DFT results

| compound | symmetry | system | theory | result | experimental value |
|---|---|---|---|---|---|
| MgAl2TiO6 | P63mc, No. 186 | - | r²SCAN | net magnetic moment μ 0.0 μB/atom | - |
| CrB-type ScSi | Cmcm | - | r²SCAN | −ΔE_rxn for H2 uptake 0.51 eV per molecule; gravimetric H2 uptake in the first step 2.76 % | - |
| Ca2GaNbN4 | I-4, No. 82 | - | r²SCAN | mass density 4.23 g/cm^3; energy relative to the most stable decomposition products 119 meV atom⁻¹; cohesive energy of the solid 5.18 eV/atom | - |
| BeMnF6 | Cc | - | r2SCAN+U | theoretical VBM–CBM gap 2.9 eV | - |
| YMgRh2IrZn | P3m1 | - | r²SCAN | net magnetic moment μ 0.0 μB/atom | - |
| LiCoSi | Pnma | - | r²SCAN | formation energy per atom -0.2 eV/atom | - |
| niobium trisulfide-HP | P21/m, No. 11 | (201) slab | r2SCAN+rVV10 | specific surface energy 0.2 J/m² | - |
| Ga2CrO5 | C2/c, No. 15 | - | r2SCAN+U | volume 10 A^3/atom | - |
| CoHfS3 | Pnma, No. 62 | - | r2SCAN+rVV10 | formation energy per atom -1.1 eV/atom | - |
| Ag5AlS4 | P-421c | - | r2SCAN+rVV10 | theoretical minimum vertical gap between the valence and conduction bands 1.60 eV | - |
| La2BiS | P63/mmc, No. 194 | - | r²SCAN | mass density 6.88 g/cm^3; energy relative to the most stable decomposition products 119 meV atom⁻¹; cohesive energy of the solid 5.03 eV/atom; electronic DOS g(EF) 0.61 per eV per atom | - |
| palladium monogermanide (PdGe) | P213, No. 198 | - | r²SCAN | theoretical VBM–CBM gap 0.0 eV | - |
| Co8(AsPO7)(P2O7)3 | P1, No. 1 | - | r2SCAN+U | maximum atomic magnetic moment μ_max 2.64 μB; saturation magnetisation μ_0M_s 0.00 T; energy change from FM to the most stable non-FM ordering -3 meV per magnetic atom | - |
| Ni2HfO5 | P-1, No. 2 | - | r2SCAN+U | maximum atomic magnetic moment μ_max 1.63 μB; saturation magnetisation μ_0M_s 0.00 T; energy change from FM to the most stable non-FM ordering -35.1 meV per magnetic atom | - |
| BiVSiO6 | P-1 | - | r2SCAN+rVV10 | net magnetic moment μ 0.0 μB/atom | - |
| Cs2BeMoO4 | I-4 | - | r²SCAN | formation energy per atom -2.0 eV/atom | - |
| CuHfSnO5 | P21 | - | r2SCAN+rVV10 | maximum atomic magnetic moment μ_max 0.60 μB; saturation magnetisation μ_0M_s 0.00 T; energy change from FM to the most stable non-FM ordering -33 meV per magnetic atom | - |
| BaBe(CO3)2 | C2 | - | HSE | theoretical minimum vertical gap between the valence and conduction bands 7.25 eV; mass density 3.47 g/cm^3; energy relative to the most stable decomposition products 29 meV atom⁻¹ | - |
| NiTaO4 | I41md, No. 109 | - | HSE | theoretical VBM–CBM gap 2.4 eV | - |
| CuPtO2 | Pmna, No. 53 | - | r2SCAN+U | maximum atomic magnetic moment μ_max 0.64 μB; saturation magnetisation μ_0M_s 0.00 T; energy change from FM to the most stable non-FM ordering -20.8 meV per magnetic atom | - |
| ZnGaSi2P4 | C2, No. 5 | - | r2SCAN+rVV10 | mass density 3.39 g/cm^3; energy relative to the most stable decomposition products 29 meV atom⁻¹; cohesive energy of the solid 3.91 eV/atom | - |
| Ni3SnO5 | Pc | - | r2SCAN+U+rVV10 | volume 10 A^3/atom | - |
| orthorhombic strontium plumbate | Pnma, No. 62 | - | r²SCAN | mass density 7.70 g/cm^3; energy relative to the most stable decomposition products -21 meV atom⁻¹; cohesive energy of the solid 4.53 eV/atom | density = 7.828 g/cm³ (perovskite, from unit-cell volume) |
| Ni3PdPt2 | P4/mmm, No. 123 | - | r²SCAN | maximum atomic magnetic moment μ_max 0.95 μB; saturation magnetisation μ_0M_s 0.56 T; modulus of the electron spin polarization P(EF) 69 %; energy change from FM to the most stable non-FM ordering 45 meV per magnetic atom | - |